DFT results

r²SCAN+rVV10 with HSE06 band edges gives a CsCl-type PrCd (110)/orthorhombic Sb$_{2}$S$_{3}$ (100) Schottky contact (remark: this method failed a lab check: a barrier's change between two metals on one substrate; 4f levels left out) an electron barrier of 0.324 eV and a hole barrier of 1.46 eV.
HSE06 + spin-orbit coupling gives In0.375Ga0.625As/Al0.6875Ga0.3125As0.625P0.375 on In0.125Ga0.875As(001) an electron barrier from the first layer into the second of 0.460 eV, a hole barrier from the first layer into the second of 0.558 eV, a theoretical first layer's gap of 0.792 eV and a theoretical second layer's gap of 1.81 eV.